Computed values

Formula & Symmetry & System & Method & Result \\
\hline
hexagonal cadmium telluride (10$\bar{1}$0) surface & - & 8.1 Å thick & DFT-PBE & mean nearest-neighbor separation 2.795 Å; film thickness (nucleus to nucleus) 5.981 Å; minimum interatomic distance 2.749 Å \\
rhombohedral germanium diiodide & R$\bar{3}$m, rhombohedral & two-dimensional crystal, number of layers: 3 & rev-vdW-DF2 & mean nearest-neighbor separation 3.018 Å; geometric thickness (center to center of the outermost atoms) 17.41 Å; mean layer spacing 6.937 Å \\
tetragonal NaLiGa$_2$Te$_4$ (100) surface & I$\bar{4}$, tetragonal & 10.1 Å thick & DFT-PBEsol & mean nearest-neighbor separation 2.647 Å; film thickness (nucleus to nucleus) 10.07 Å; minimum interatomic distance 2.515 Å \\
rhombohedral In$_5$P$_2$AsSb$_2$ (11$\bar{2}$0) surface & R3m, rhombohedral & 4.4 Å thick & DFT-r2SCAN & mean nearest-neighbor separation 2.587 Å; film thickness (nucleus to nucleus) 3.193 Å; minimum interatomic distance 2.489 Å \\
orthorhombic LiC (010) surface & Immm, orthorhombic & 21.7 Å thick & DFT-PBEsol & mean nearest-neighbor separation 1.721 Å; film thickness (nucleus to nucleus) 20.37 Å; minimum interatomic distance 1.257 Å \\
Fe$_3$Ni$_2$ & - & (0001)-oriented film, slab thickness ca. 8 Å, Miller indices {111} in the underlying cubic lattice, W substitution at the outermost Fe positions & DFT-PBE & mean nearest-neighbor separation 2.353 Å; geometric thickness (center to center of the outermost atoms) 7.154 Å; distance from a substituted site to the nearest host atom in the film 2.339 Å \\
alpha-calcium digermanide (11$\bar{2}$0) surface & - & 8.0 Å thick & DFT-PBEsol & mean nearest-neighbor separation 2.639 Å; film thickness (nucleus to nucleus) 6.642 Å; minimum interatomic distance 2.412 Å \\
C54 titanium disilicide (001) surface & - & 8.6 Å thick & DFT-PBE & mean nearest-neighbor separation 2.514 Å; film thickness (nucleus to nucleus) 6.439 Å; minimum interatomic distance 2.486 Å \\
monoclinic GaPb$_2$Sn$_2$ (100) surface & P2/c, monoclinic & 18.3 Å thick & DFT-PBEsol & mean nearest-neighbor separation 2.901 Å; film thickness (nucleus to nucleus) 15.45 Å; minimum interatomic distance 2.815 Å \\
L12 La$_3$In (111) surface & Pm$\bar{3}$m, cubic & 11.7 Å thick & DFT-PBE & mean nearest-neighbor separation 3.428 Å; film thickness (nucleus to nucleus) 8.757 Å; minimum interatomic distance 3.401 Å \\
orthorhombic VW$_2$CN$_2$ (010) surface & Amm2, orthorhombic & 5.7 Å thick & DFT-PBEsol & mean nearest-neighbor separation 2.043 Å; film thickness (nucleus to nucleus) 4.159 Å; minimum interatomic distance 1.963 Å \\
hexagonal hafnium nitride (10$\bar{1}$0) surface & P6$_3$/mmc, hexagonal & 8.2 Å thick & DFT-PBE & mean nearest-neighbor separation 2.220 Å; film thickness (nucleus to nucleus) 6.843 Å; minimum interatomic distance 2.184 Å \\
trigonal Pd$_2$AgSn$_2$ (11$\bar{2}$0) surface & P3m1, trigonal & 6.7 Å thick & DFT-PBEsol & mean nearest-neighbor separation 2.681 Å; film thickness (nucleus to nucleus) 4.645 Å; minimum interatomic distance 2.604 Å \\
monoclinic GeSi$_3$C (010) surface & Cm, monoclinic & 7.1 Å thick & DFT-PBEsol & mean nearest-neighbor separation 2.006 Å; film thickness (nucleus to nucleus) 6.083 Å; minimum interatomic distance 1.785 Å \\
HfSnS2Se2 & Pm & sheet, 2 layers & PBE+D3(BJ) & mean nearest-neighbor separation 2.592 Å; geometric thickness (center to center of the outermost atoms) 9.238 Å; mean layer spacing 6.014 Å \\
cubic CsKSnCl$_6$ (110) surface & F$\bar{4}$3m, cubic & 11.2 Å thick & DFT-PBE & mean nearest-neighbor separation 2.700 Å; film thickness (nucleus to nucleus) 10.75 Å; minimum interatomic distance 2.448 Å \\
trigonal YSc$_2$N$_3$ (10$\bar{1}$0) surface & P$\bar{3}$m1, trigonal & 11.4 Å thick & DFT-PBE & mean nearest-neighbor separation 2.150 Å; film thickness (nucleus to nucleus) 9.872 Å; minimum interatomic distance 1.994 Å \\
Nb$_3$MoO$_8$ & - & two-dimensional crystal & DFT-PBEsol & mean nearest-neighbor separation 2.043 Å; geometric thickness (center to center of the outermost atoms) 2.370 Å; unit-cell edge length a 5.826 Å; average distance from Mo to its 6 nearest neighbors 2.042 Å; average distance from Nb to its 6 nearest neighbors 2.057 Å \\
metacinnabar (mercury sulfide) & - & (110) surface plane, 12.5 Å thick & DFT-PBEsol & mean nearest-neighbor separation 2.489 Å; film thickness (nucleus to nucleus) 10.75 Å; minimum interatomic distance 2.478 Å \\
rhombohedral Ga$_2$PSb (11$\bar{2}$0) surface & R$\bar{3}$m, rhombohedral & 5.6 Å thick & DFT-PBE & mean nearest-neighbor separation 2.576 Å; film thickness (nucleus to nucleus) 3.826 Å; minimum interatomic distance 2.418 Å \\
Pt4Se3STe4 & - & sheet & DFT-r2SCAN & mean nearest-neighbor separation 2.558 Å; geometric thickness (center to center of the outermost atoms) 2.749 Å; unit-cell edge length a 7.657 Å; average distance from Se to its 3 nearest neighbors 2.579 Å; average distance from S to its 3 nearest neighbors 2.479 Å \\
trigonal InAlN$_2$ (11$\bar{2}$0) surface & P3m1, trigonal & 6.6 Å thick & DFT (LDA) & mean nearest-neighbor separation 1.890 Å; film thickness (nucleus to nucleus) 5.251 Å; minimum interatomic distance 1.796 Å \\
Ca2NBr & R-3m & (11-20) surface, 7.3 Å film & DFT-PBEsol & mean nearest-neighbor separation 2.431 Å; film thickness (nucleus to nucleus) 6.113 Å; minimum interatomic distance 2.218 Å \\
orthorhombic Mg$_2$CdO$_3$ (010) surface & Immm, orthorhombic & 6.7 Å thick & DFT-PBE & mean nearest-neighbor separation 2.166 Å; film thickness (nucleus to nucleus) 4.727 Å; minimum interatomic distance 2.116 Å \\